the aqueous cleavage of the Si-Cl bond of Si(SiH3)3-Cl (a cluster model of silicon after a halogen's etch) by HF2⁻, 3 further explicit waters, etchant at 1 mol/L, associative path
functional: r2SCAN-D4/SMD//B3LYP-D4
remark: this method missed its lab check
complexation free energy at 25 °C (reactant complex minus separated reactants): 22.4 kJ mol⁻¹
G_rel of the 1st TS (forming Si–F bond, 25 °C, zero at separated reactants): 26.1 kJ mol⁻¹
Gibbs free energy change for forming the intermediate adduct from the separated reactants at 25 °C: -7.6 kJ mol⁻¹
ΔG of the product complex vs. separated reactants (25 °C): -21.2 kJ mol⁻¹

cleavage of the Ge-H bond of GeH2(GeH3)-H (a cluster model of germanium) by HF2⁻ with NH4⁺ in aqueous solution, reactants plus 3 explicit H2O, preformed etchant complex conc. 1 M, direct non-adduct route
functional: PBE0-D3(BJ)/SMD//B3LYP-D4
remark: this method missed its lab check
complexation free energy at 25 °C (reactant complex minus separated reactants): 21.5 kJ mol⁻¹
ΔG‡ vs. separated reactants (Ge–F formation, Ge–H cleavage, H transfer, 25 °C): 123.6 kJ mol⁻¹
ΔG of the product complex vs. separated reactants (25 °C): 31.3 kJ mol⁻¹

the aqueous cleavage of the Ga-O bond of Ga(OH)2(H2O)-OGa(OH)2(H2O) (a cluster model of Ga2O3) by HF2⁻, 3 further explicit waters, etchant at 1 mol/L, a path on which the metal first binds the new group
functional: PBE0-D3(BJ)/SMD//B3LYP-D4
remark: this method missed its lab check; includes the metal's uptake of water; the metal may hold too few waters; forms with a further bridge, which can be much lower, were left out
complexation free energy at 25 °C (reactant complex minus separated reactants): 1.3 kJ mol⁻¹
G_rel of the 1st TS (forming Ga–F bond, 25 °C, zero at separated reactants): 11.9 kJ mol⁻¹

the aqueous oxidation of the Si-Si bond of SiH2(SiH3)-SiH3 (a cluster model of silicon) by HO2⁻, 6 further explicit waters, etchant at 1 mol/L, multistep oxidation
functional: ωB97M-V/C-PCM//B3LYP-D4
remark: this method missed its lab check
complexation free energy at 25 °C (reactant complex minus separated reactants): 29.6 kJ mol⁻¹
G_rel of the 1st TS (forming Si–O bond, 25 °C, zero at separated reactants): 32.9 kJ mol⁻¹
Gibbs energy of the uncleaved intermediate referenced to infinitely separated reactants at 25 °C: 20.1 kJ mol⁻¹
G(TS2) − G(separated reactants) at 25 °C (TS2: Si–O formation, Si–Si and O–O cleavage): 55.3 kJ mol⁻¹
ΔG of the product complex vs. separated reactants (25 °C): -498.0 kJ mol⁻¹

the aqueous oxidation of the Si-Si bond of SiH(OSiH3)2-SiH3 (a cluster model of silicon's native oxide) by H2O2 with NH3, 3 further explicit waters, etchant at 1 mol/L, its parts already together, multistep oxidation
functional: LC-ωPBE-D3(BJ)/SMD//B3LYP-D4
remark: this method missed its lab check
complexation free energy at 25 °C (reactant complex minus separated reactants): 34.6 kJ mol⁻¹
Gibbs free energy change for forming the intermediate adduct from the separated reactants at 25 °C: 24.7 kJ mol⁻¹
free energy of the second transition state (Si–O bond forming, Si–Si and O–O bonds breaking, hydrogen transfer) with respect to the isolated reactants at 25 °C: 75.8 kJ mol⁻¹
ΔG of the product complex vs. separated reactants (25 °C): -514.4 kJ mol⁻¹

Si-N bond breaking by H2O (aqueous, Si3N4 cluster model Si(NH2)2(OH)-NHSiH3), associative pathway in pure water, 6 extra explicit H2O
functional: r2SCAN-D4/SMD//B3LYP-D4
remark: this method missed its lab check
complexation free energy at 25 °C (reactant complex minus separated reactants): 2.0 kJ mol⁻¹
Gibbs free energy of the first intermediate (adduct) relative to the separated reactants at 25 °C: 30.6 kJ mol⁻¹
ΔG(IM2) relative to isolated reactants (adduct, T = 25 °C): 27.2 kJ mol⁻¹
ΔG(INT3, adduct) vs. separated reactants at 25 °C: -19.5 kJ mol⁻¹
ΔG‡ of TS4 (H transfer) measured from the separated reactants at 25 °C: 6.8 kJ mol⁻¹
free energy of the adduct INT4 relative to the isolated reactants at 25 °C: 5.9 kJ mol⁻¹

aqueous cleavage of the Si-O bond of Si(C(CH3)3)(CH3)2-OSiH3 (a cluster model of a silylated oxide or low-k film) by H3PO4, direct mechanism with no adduct intermediate, 3 additional explicit waters, etchant concentration 1 mol/L
functional: LC-ωPBE-D3(BJ)/SMD//B3LYP-D4
remark: this method missed its lab check
complexation free energy at 25 °C (reactant complex minus separated reactants): 24.7 kJ mol⁻¹
transition-state free energy relative to infinitely separated reactants at 25 °C (new Si–O bond forms as old Si–O bond breaks, with 3 H transfers): 131.5 kJ mol⁻¹
ΔG of the product complex vs. separated reactants (25 °C): 11.2 kJ mol⁻¹

aqueous HCl etching step breaking the Ti-N bond of Ti(NH2)3-NHTi(NH2)3 (cluster model of nitrogen-rich titanium nitride), reactants plus 3 explicit H2O, preformed etchant complex conc. 1 M, direct non-adduct route
functional: LC-ωPBE-D3(BJ)/SMD//B3LYP-D4
remark: this method missed its lab check; includes the metal's uptake of water; the metal may hold too few waters; forms with a further bridge, which can be much lower, were left out
complexation free energy at 25 °C (reactant complex minus separated reactants): -471.1 kJ mol⁻¹
activation free energy ΔG‡ for breaking the Ti-N bond at 25 °C (referenced to infinitely separated reactants): -397.1 kJ mol⁻¹
ΔG of the product complex vs. separated reactants (25 °C): -448.0 kJ mol⁻¹

aqueous-phase reaction In(OH)2(H2O)-NHIn(OH)2(H2O) + H2O2 breaking the In-N bond but not the O-O bond of H2O2 (cluster model of InN), 1 M etchant, 3 more waters treated explicitly, bond from the metal to the incoming group forms first
functional: ωB97M-V/C-PCM//B3LYP-D4
remark: this method missed its lab check; includes the metal's uptake of water; the metal may hold too few waters; forms with a further bridge, which can be much lower, were left out
complexation free energy at 25 °C (reactant complex minus separated reactants): -58.2 kJ mol⁻¹
activation free energy ΔG‡ from the isolated reactants to TS1 at 25 °C (H transfer with formation of the In-O bond): -38.4 kJ mol⁻¹
Gibbs free energy of the intermediate (bond intact, new non-water ligand on the metal) relative to the separated reactants at 25 °C: -54.3 kJ mol⁻¹
Gibbs free energy of TS2 (In–N bond cleavage) relative to the separated reactants at 25 °C: 1.1 kJ mol⁻¹
ΔG of the product complex vs. separated reactants (25 °C): -70.1 kJ mol⁻¹

aqueous cleavage of the Si-Si bond of SiH(OSiH3)2-SiH3 (a cluster model of silicon's native oxide) by HF2⁻ with NH4⁺, 1 M pre-complexed etchant, +3 explicit H2O, associative route
functional: ωB97M-V/C-PCM//B3LYP-D4
remark: this method missed its lab check
complexation free energy at 25 °C (reactant complex minus separated reactants): 42.9 kJ mol⁻¹
free energy of activation from the separated reactants to the first transition state at 25 °C (Si–F bond formation with 2 hydrogen transfers): 58.2 kJ mol⁻¹
Gibbs free energy change for forming the intermediate adduct from the separated reactants at 25 °C: 40.5 kJ mol⁻¹
ΔG‡ of TS2 for Si–Si scission with 2 H transfers at 25 °C, measured from the separated reactants: 81.0 kJ mol⁻¹
ΔG of the product complex vs. separated reactants (25 °C): -115.7 kJ mol⁻¹

breaking of the Si-O bond of Si(OH)2F-OH by HF and HCl together in aqueous medium, 1 M pre-complexed etchant, +3 explicit H2O, associative route
functional: ωB97M-V/C-PCM//B3LYP-D4
remark: this method missed its lab check
complexation free energy at 25 °C (reactant complex minus separated reactants): 16.1 kJ mol⁻¹
activation free energy ΔG‡ from the isolated reactants to TS1 at 25 °C (H transfer with formation of the Si-F bond): 50.1 kJ mol⁻¹
Gibbs free energy of the first intermediate (adduct) relative to the separated reactants at 25 °C: 33.2 kJ mol⁻¹
ΔG(IM2) relative to isolated reactants (adduct, T = 25 °C): 7.5 kJ mol⁻¹
ΔG(TS3, Si–O cleavage) vs. separated reactants at 25 °C: 14.5 kJ mol⁻¹
ΔG of the product complex vs. separated reactants (25 °C): -6.6 kJ mol⁻¹

Si–N bond cleavage in the silicon nitride cluster model Si(OH)F2-NHSiH3 by F⁻ with NH4⁺ in aqueous solution, 1 M pre-complexed etchant, +3 explicit H2O, associative route
functional: ωB97M-V/SMD//B3LYP-D4
remark: this method missed its lab check
complexation free energy at 25 °C (reactant complex minus separated reactants): 15.1 kJ mol⁻¹
G_rel of the 1st TS (forming Si–F bond, 25 °C, zero at separated reactants): 19.2 kJ mol⁻¹
Gibbs free energy of the first intermediate (adduct) relative to the separated reactants at 25 °C: -15.1 kJ mol⁻¹
ΔG(TS2, 2 H transfers) vs. separated reactants at 25 °C: 33.5 kJ mol⁻¹
ΔG(IM2) relative to isolated reactants (adduct, T = 25 °C): 10.9 kJ mol⁻¹
ΔG(INT3, adduct) vs. separated reactants at 25 °C: 16.6 kJ mol⁻¹

the aqueous cleavage of the Si-H bond of Si(SiH3)F2-H (a cluster model of silicon) by HF with H3O⁺, 3 further explicit waters, etchant at 1 mol/L, its parts already together, associative path
functional: PBE0-D3(BJ)/SMD//B3LYP-D4
remark: this method missed its lab check
complexation free energy at 25 °C (reactant complex minus separated reactants): 35.0 kJ mol⁻¹
Gibbs free energy change for forming the intermediate adduct from the separated reactants at 25 °C: 43.2 kJ mol⁻¹
ΔG(TS2, Si–H cleavage + H transfer) vs. separated reactants at 25 °C: 65.0 kJ mol⁻¹
ΔG of the product complex vs. separated reactants (25 °C): -63.6 kJ mol⁻¹

aqueous Si-Br bond hydrolysis in the halogen-etched Si model cluster Si(SiH3)3-Br, associative pathway in pure water, 4 extra explicit H2O
functional: ωB97M-V/SMD//B3LYP-D4
remark: this method missed its lab check
complexation free energy at 25 °C (reactant complex minus separated reactants): 23.5 kJ mol⁻¹
Gibbs free energy change for forming the intermediate adduct from the separated reactants at 25 °C: 10.6 kJ mol⁻¹
ΔG of the product complex vs. separated reactants (25 °C): -6.7 kJ mol⁻¹

breaking of the Si-O bond by H2O attack on Si(CH3)(OH)2-OSiH3 (a molecular model of low-k organosilicate) in aqueous media, associative pathway in pure water, 4 extra explicit H2O
functional: r2SCAN-D4/SMD//B3LYP-D4
remark: this method missed its lab check
complexation free energy at 25 °C (reactant complex minus separated reactants): 4.8 kJ mol⁻¹
free energy of activation from the separated reactants to the first transition state at 25 °C (Si–O bond formation with 2 hydrogen transfers): 80.0 kJ mol⁻¹
Gibbs free energy change for forming the intermediate adduct from the separated reactants at 25 °C: 84.2 kJ mol⁻¹
Gibbs free energy of TS2 (Si–O bond cleavage with H transfer) relative to the separated reactants at 25 °C: 87.6 kJ mol⁻¹
ΔG of the product complex vs. separated reactants (25 °C): 18.0 kJ mol⁻¹

aqueous cleavage of the Si-O bond of Si(C(CH3)3)(CH3)2-OSiH3 (a cluster model of a silylated oxide or low-k film) by acid hydrolysis with H3O⁺, direct mechanism with no adduct intermediate, 3 additional explicit waters, etchant concentration 1 mol/L
functional: LC-ωPBE-D3(BJ)/SMD//B3LYP-D4
remark: this method missed its lab check; probably too high, as the hydronium must stay beside the bond
complexation free energy at 25 °C (reactant complex minus separated reactants): 35.5 kJ mol⁻¹
free energy of the activated complex relative to the isolated reactants, new Si-O bond forming as an old Si-O bond breaks with H transfer, 25 °C: 114.7 kJ mol⁻¹
ΔG of the product complex vs. separated reactants (25 °C): 50.7 kJ mol⁻¹